DFT results

crystal, space group, case, method, remark, result
Ti4Fe5Ga, P4/mmm, "(110) surface, 6.2 Å film", GGA-PBEsol, -, density of electronic states g(E) within roughly 0.2 eV on either side of the Fermi level 1.144 states/eV per atom; spin polarization around the Fermi energy -50.15 %; maximum local spin moment 1.459 μB
Ir4Sb4SeS3, R3, -, r²SCAN, -, calculated band-gap energy 1.62 eV
La4InGa2, R-3m, "(10-11) surface, 4.5 Å film", mBEEF, doubtful: it includes the strain energy of another functional's geometry, γ_surf 0.75 J/m2
AgPt3, P-6m2, "neutral interstitial C atom (C_i), 36-atom supercell", N12, -, density of electronic states g(E) within roughly 0.4 eV on either side of the Fermi level 1.008 states/eV per atom
Mg3Y4Ir, P4/mmm, "neutral Y vacancy (14-fold site), 32-atom cell", GGA-PBEsol, -, density of electronic states g(E) within roughly 0.4 eV on either side of the Fermi level 0.857 states/eV per atom
Pd3CaBa2O6, Fmmm, "Bi dopant on a Pd site (BiPd) (site 2 of 2), 1 of 6 replaced", GW (G₀W₀@r²SCAN), doubtful, calculated maximum bandgap in the neighbourhood of the Fermi energy 0.848 eV
V2NbTaPbO11, R3m, -, OFR2, -, strong optical absorption onset E_onset at 10 μm⁻¹ 3.178 eV; optical reflectivity at a wavelength of 589 nm 18.94 %; refractive index at 589 nm 2.541; extinction coefficient at 589 nm 0.000; refractive index at 193 nm 1.895; extinction coefficient at 193 nm 1.375
Ga3Pt3Sc, R-3, "neutral Pt interstitial (Pt_i), pure-element reservoirs, 28-atom supercell", HSE06, doubtful: it includes the strain energy of another functional's geometry, formation energy 0.76 eV
Hg3Zn2Te5, C2, "(100) surface, 10.0 Å film", r²SCAN+D3(BJ), -, calculated min. direct gap 1.618 eV
Al6Ru5, C2/m, "neutral Al monovacancy (VAl) (6-fold site), 33-atom supercell", GGA-PBEsol, doubtful: it relaxed to a cell whose proportions differ from the given one's by over 8%, density of electronic states g(E) within roughly 0.4 eV on either side of the Fermi level 0.815 states/eV per atom
NbLa2O5, I4/m, "Fe dopant on a Nb site (FeNb), 1 of 4 replaced", HSE06, -, calculated maximum bandgap in the neighbourhood of the Fermi energy 2.383 eV; calculated highest occupied to lowest unoccupied eigenvalue gap 2.383 eV; net spin magnetic moment per cell 3 μB; maximum local spin moment 2.619 μB
Al6RhBa, P4/mmm, "Tl dopant on an Al site (TlAl) (next to 5 Al), 1 of 24 replaced", PET-OMAD-S (machine-learned potential), -, substitution energy E_sub 0.05 eV
Sn2InAg7Au2, P3m1, "neutral Au monovacancy (VAu) (next to 6 Ag and 6 Au), 48-atom supercell", GGA-PBEsol, -, density of electronic states g(E) within roughly 0.4 eV on either side of the Fermi level 0.302 states/eV per atom
MnAg2I4, P-42m, "Cu dopant on a Mn site (CuMn), 1 of 4 replaced", rVV10, doubtful, net spin magnetic moment per cell 14 μB
PdAg8, I4/mmm, -, PET-MAD-S 1.6 (machine-learned potential), -, ΔE_f -0.03 eV/atom
CaB2NbO6, R-3, "neutral Li interstitial, 40-atom cell", r²SCAN, -, maximum displacement of a host atom from its unrelaxed position 0.180 Å